With r2SCAN+rVV10, we obtain for Hf3Ni3Sb4 [Amm2] a shear modulus of 59 GPa and a modulus of elasticity in tension of 148 GPa. Calculations on ErNi4Hg [F-43m] with DFT-PBE yield a volume of 14.4 Å3/atom. Calculations on Ba2Ni3 [P-3m1] with DFT-PBE yield a ΔEf of -0.07 eV per atom. With DFT-HSE06, we obtain for CsAu3O2 [P-3m1] a calculated minimum direct band gap of 3.15 eV. With r2SCAN+U, we obtain for AlCr(BO3)2 [R-3] a K0 of 221 GPa. Calculations on ordered MnTe0.75Se0.25 [I-42m] with DFT-r2SCAN yield a maximum local magnetic moment of 4.26 μB, a saturation magnetisation μ_0M_s of 0.00 T and an energy advantage of parallel spin alignment over the best alternative arrangement of -110 meV per magnetic atom. Calculations on Hg3SO4 [P-1] with DFT-HSE06 yield a calculated minimum direct band gap of 2.78 eV. With DFT-PBE, we obtain for Ti2FeNi [Fm-3m] a density of 6.58 g cm⁻³, a decomposition energy (negative if stable) of 52 meV atom⁻¹, a cohesive energy per atom of 5.42 eV per atom and an electronic DOS g(EF) of 1.10 per eV per atom. Calculations on Tl2Cu2SiSe4 [Ibam] with r2SCAN+rVV10 yield a ΔEf of -0.42 eV per atom. Calculations on La3CoN5 [I4/mcm] with DFT-r2SCAN yield a volume of 14.6 Å3/atom. With PBEsol, harmonic, we obtain for La2CuAuGa4 [Amm2] a lowest Γ-point optical phonon frequency (PBEsol, negative if imaginary) of 62 cm⁻¹, a highest zone-centre vibrational frequency in PBEsol neglecting LO–TO splitting of 229 cm⁻¹, a minimum phonon wavenumber over wave vectors that double the unit cell (DFT-PBEsol, negative when imaginary) of 15 cm⁻¹, a most negative phonon frequency (PBEsol, 0 if no imaginary modes) of 0 cm⁻¹, a highest phonon frequency calculated with PBEsol of 232 cm⁻¹ and a PBEsol mean phonon frequency ⟨ω⟩ of 126 cm⁻¹. Calculations on Ti2Ta5Ga3C4 [P6_3/mmc] with DFT-PBEsol yield a total magnetic moment per atom of 0.00 μ_B/atom. With DFT-r2SCAN, we obtain for Zr2Ir2Si [I4/mmm] (no spin) a volume of 19.7 Å3/atom. With r2SCAN+rVV10, we obtain for Na2LuBiS4 [I-4m2] a total magnetic moment per atom of 0.00 μ_B/atom. With DFT-r2SCAN, we obtain for high-temperature hexagonal caesium copper trichloride a total magnetic moment per atom of 0.20 μ_B/atom. With r2SCAN+rVV10, we obtain for MnNi4Be2Bi [P4/nmm] a total magnetic moment per atom of 0.00 μ_B/atom. Calculations on Eu2Cr5O10 [P-1] with DFT-r2SCAN (remark: the magnetic order is undecided) yield a total magnetic moment per atom of 0.59 μ_B/atom. With r2SCAN+U+rVV10, we obtain for Ti2TeCl4 [C2/c] a maximum local magnetic moment of 0.80 μB, a saturation magnetisation μ_0M_s of 0.00 T and an energy advantage of parallel spin alignment over the best alternative arrangement of -1 meV per magnetic atom. Calculations on Cs5AuSn4 [Cm] with DFT-r2SCAN yield a density of 4.11 g cm⁻³, a decomposition energy (negative if stable) of 42 meV atom⁻¹ and a cohesive energy per atom of 2.35 eV per atom. Calculations on Y4MnFe3O12 [P2_1/c] with DFT-r2SCAN yield a maximum local magnetic moment of 3.79 μB, a saturation magnetisation μ_0M_s of 0.00 T and an energy advantage of parallel spin alignment over the best alternative arrangement of -169 meV per magnetic atom. With r2SCAN+U, we obtain for Ni3Pt4O8 [P-1] a density of 10.61 g cm⁻³, a decomposition energy (negative if stable) of 102 meV atom⁻¹ and an electronic DOS g(EF) of 0.12 per eV per atom. With DFT-PBE, we obtain for Ta4Nb2Si3 [I4/mcm] a total magnetic moment per atom of 0.00 μ_B/atom. Calculations on Li2Ni4TiO8 [P-1] with DFT-r2SCAN yield a maximum local magnetic moment of 1.62 μB, a saturation magnetisation μ_0M_s of 0.17 T and an energy advantage of parallel spin alignment over the best alternative arrangement of -117 meV per magnetic atom. Calculations on PbPtF6 [R-3m] with DFT-PBE yield a volume of 14.5 Å3/atom. Calculations on Li2MoAl [P4/nmm] with DFT-r2SCAN yield a shear modulus of 24 GPa and a modulus of elasticity in tension of 56 GPa. Calculations on BaLa2ZnO5 [I4/mcm] with DFT-PBE yield a ΔEf of -2.79 eV per atom. With G0W0@r2SCAN, we obtain for LiBeBO3 [P2_1] a calculated difference between the direct and fundamental G0W0 band gaps without excitonic effects of 0.22 eV. Calculations on LaPd6Al [I4/mmm] with DFT-r2SCAN yield a density of 10.08 g cm⁻³, a decomposition energy (negative if stable) of 34 meV atom⁻¹, a cohesive energy per atom of 4.72 eV per atom and an electronic DOS g(EF) of 0.25 per eV per atom. Calculations on Rb3Au7 [Cmmm] with DFT-PBE yield a ΔEf of -0.28 eV per atom. Calculations on Cs2ScIO6 [Fm-3m] with DFT-HSE06 yield a calculated minimum direct band gap of 3.11 eV. With r2SCAN with spin-orbit coupling, we obtain for LiBaTaSe4 [I-4] a Rashba parameter at the conduction band minimum (r2SCAN) of 0.18 eV Å, a proportion of conduction band edge spin polarization along one axis, r2SCAN meta-GGA of 50 %, an overall proportion of CBM spin polarization along one axis from r2SCAN of 50 % and a valley splitting Δv of the valence band edge at the r²SCAN level of 0.000 meV. With DFT-r2SCAN, we obtain for lanthanum lutetium oxide (LaLuO3) [R3c] a ΔEf of -3.76 eV per atom.